Computed values

According to r²SCAN+rVV10//rev-vdW-DF2, the reaction Al(CH3CH(CH2)CH3)3* → Al(CH3CH(CH2)CH3)2* + CH3CH(CH2)CH3* on Al-terminated θ-CuAl2(001) precovered with 7.1 Cl per nm² (1.83 nm² cell) (remark: the same calculation in rev-vdW-DF2 missed its lab check on clean surfaces' barriers; the surface itself rearranges; it may split as it lands; the layer rearranges into a higher form than its reference, and a lower one may exist) has an E_a from the adsorbed reactant of 1.14 eV.
According to hybrid DFT (HSE06), a defect pair of Li at the Al position and Si at the Al position in aluminum nitride (charge 0, spin 1/2, about C1 symmetry, nucleus: Si with 4 N at 1.71 to 1.80 Å, part of the defect, 3.78 Å from the atom with the most spin) (remark: the isotropic part lacks core polarization) has a ²⁹Si HFC A_xx (principal value of smallest magnitude) of 0.52 MHz, an intermediate-magnitude principal value of the ²⁹Si hyperfine tensor of 1.26 MHz and a largest-magnitude principal component of A(²⁹Si) of 1.29 MHz.
At the hybrid DFT (HSE06) level, a defect pair of C at the O position and Nb at the Zr position in monoclinic zirconium dioxide (charge -2, spin 1/2, on the O site with 4 Zr at a mean 2.21 Å, about C1 symmetry, nucleus: Zr with 6 O at 2.08 to 2.30 Å and 1 C at 2.15 Å, 3.3 Å from the atom with the most spin) shows a net spin within the atom's Voronoi cell of 0.000 electrons and a PAW-sphere s spin population of the atom of -0.001 electrons.
At the HSE06-D3(BJ)//r²SCAN+rVV10 level, the ligand transfer F* + CH3COCl → Cl* + CH3COF, which hands Cl to a top Al atom (originally bonded to 3 O and 3 F) on fluorine-passivated α-Al₂O₃(0001) with 15.3 fluorine atoms per nm² (1.37 nm² cell) (remark: r2SCAN+rVV10 missed its lab check on barriers; a higher saddle may lie on the way; a surface atom is also pulled from its site; the product has a lower form; the products lie above the transition state; the saddle covers only part of the step) shows an overall activation energy with desorption included, taken as the largest climb from any state to a later one of 2.87 eV.